First-principles data

Within r²SCAN+rVV10, ordered Rb₀.₅K₀.₅AuS (Amm2) is found to have an electron density of states mass of 0.81 m_e, an effective density of conduction states at 300 K of 1.8e+19 per cm³, a distance to the next conduction band of 0.16 eV, a hole mass of 1.1 m_e, a hole density of states mass of 1.2 m_e and an effective density of valence states at 300 K of 3.4e+19 per cm³.
Within r²SCAN+rVV10, Na₂HgGeBr₆ (R3) is found to have an electron density of states mass of 2.9 m_e, an effective density of conduction states at 300 K of 1.3e+20 per cm³, a distance to the next conduction band of 1.65 eV, a hole mass of 8.3 m_e, a hole density of states mass of 13 m_e and an effective density of valence states at 300 K of 1.1e+21 per cm³.
YTiF₆ (Immm) was studied in r²SCAN+U, where its electron density of states mass equals 4.0 m_e, its effective density of conduction states at 300 K equals 2e+20 per cm³, its distance to the next conduction band of its spin equals 0.00 eV, its distance to the conduction bottom of the other spin equals 0.62 eV, its hole mass equals 15 m_e and its hole density of states mass equals 8.9 m_e.
Within DFT (r2SCAN), Li₂CrTi₂S₆ (C2/m) is found to have an electron density of states mass of 3.1 m_e, an effective density of conduction states at 300 K of 1.4e+20 per cm³, a distance to the next conduction band of its spin of 0.15 eV, a hole mass of 1.9 m_e, a hole density of states mass of 7.3 m_e and an effective density of valence states at 300 K of 4.9e+20 per cm³.
Within r²SCAN+U, Sr₄Ca₃MnO₈ (R-3m) is found to have an electron density of states mass of 0.89 m_e, an effective density of conduction states at 300 K of 2.1e+19 per cm³, a distance to the next conduction band of its spin of 0.00 eV, a hole mass of 1.7 m_e, a hole density of states mass of 5.4 m_e and an effective density of valence states at 300 K of 3.1e+20 per cm³.
MgMo2O2(PO4)2 (P-1) was studied in r²SCAN+U, where its electron density of states mass equals 6.3 m_e, its effective density of conduction states at 300 K equals 4e+20 per cm³, its distance to the next conduction band of its spin equals 0.56 eV, its hole mass equals 1.4 m_e, its hole density of states mass equals 5.9 m_e and its effective density of valence states at 300 K equals 3.6e+20 per cm³.
Within DFT (r2SCAN), CuInSiS₄ (I-4) is found to have an electron density of states mass of 0.31 m_e, an effective density of conduction states at 300 K of 4.3e+18 per cm³, a distance to the next conduction band of 1.11 eV, a hole mass of 1.9 m_e, a hole density of states mass of 4.2 m_e and an effective density of valence states at 300 K of 2.1e+20 per cm³.
GaAlSe₃ (Cc) was studied in r²SCAN+rVV10, where its electron density of states mass equals 0.59 m_e, its effective density of conduction states at 300 K equals 1.1e+19 per cm³, its distance to the next conduction band equals 0.57 eV, its hole mass equals 1.2 m_e, its hole density of states mass equals 3.0 m_e and its effective density of valence states at 300 K equals 1.3e+20 per cm³.
Within r²SCAN+rVV10, C₈H₁₆Cl₂N₂OPtS (P-1) is found to have an electron density of states mass of 11 m_e, an effective density of conduction states at 300 K of 9.7e+20 per cm³, a distance to the next conduction band of 0.00 eV, a hole mass of 11 m_e, a hole density of states mass of 8.9 m_e and an effective density of valence states at 300 K of 6.7e+20 per cm³.
Within r²SCAN+rVV10, Fr₃Ca₂I₂Br₅ (I4/mmm) is found to have an electron density of states mass of 0.31 m_e, an effective density of conduction states at 300 K of 4.4e+18 per cm³, a distance to the next conduction band of 0.12 eV, a hole mass of 3.2 m_e, a hole density of states mass of 7.5 m_e and an effective density of valence states at 300 K of 5.2e+20 per cm³.
C₁₂H₁₂N₂O₇ (P2₁2₁2) was studied in r²SCAN+rVV10, where its electron density of states mass equals 3.0 m_e, its effective density of conduction states at 300 K equals 1.3e+20 per cm³, its distance to the next conduction band equals 0.00 eV, its hole mass equals 3.3 m_e, its hole density of states mass equals 4.4 m_e and its effective density of valence states at 300 K equals 2.3e+20 per cm³.
Within r²SCAN+rVV10, TbAl3Cl12 (P3112) is found to have an electron density of states mass of 13 m_e, an effective density of conduction states at 300 K of 1.1e+21 per cm³, a distance to the next conduction band of 0.00 eV, a hole mass of 43 m_e, a hole density of states mass of 14 m_e and an effective density of valence states at 300 K of 1.4e+21 per cm³.